Compound  Space group  Case  Theory  N(E) within ~0.4 eV of E_F [states/eV per atom]
orthorhombic TaNb2C3  Immm  Pb dopant on a Ta site, under +2% of biaxial strain in the (001) plane ({110} on the underlying cubic axes), 1 in 5  LDA  0.309